With PBEsol, we obtain for Ti4TaSiGe6 [P2] (remark: doubtful: the cell and its end members may not have kept one structure) a ΔH_mix relative to Ti2SiGe3 (P2/c) and Ti2TaGe3 (P2/c) of -10.76 meV atom⁻¹.